Within PBEsol ΔSCF on r2SCAN+rVV10 geometries, a surface Hf atom (bonded to 6 O, and to F of the adsorbate; 1.6 Å below the adsorbate-free surface's top heavy atom) beside reacted CF2 (split into CHF (with H from the slab, on O) and F (on Hf)) on hydroxylated (-111) surface of monoclinic HfO<sub>2</sub> with 2.3 terminal and 2.3 bridging OH groups per nm² (surface coverage 0.76 nm⁻²) (remark: its lab check passed, but had no case like this; other products may be lower; less sure for a transition metal in a compound) is found to have a Hf 4f7/2 binding energy shift relative to the substrate peak of 0.21 eV.

Within PBEsol ΔSCF on r2SCAN+rVV10 geometries, a Hf atom (in a molecule with no bond to the surface; bonded to 3 N and 5 C) of intact adsorbed HfCp(NMe2)3 on non-crystalline SiO<sub>2</sub> carrying 4.1 OH per nm² of surface (surface coverage 0.69 nm⁻²) (remark: not checked against measurements; one small patch, and a learned potential made the glass; the surface is metastable, as it has a lower form; at best metastable, as a reacted form is lower; less sure for a transition metal in a compound) is found to have a hafnium 4f7/2 binding energy minus that of hafnium bonded to 3 nitrogen and 5 carbon atoms in gaseous HfCp(NMe2)3 of 0.86 eV.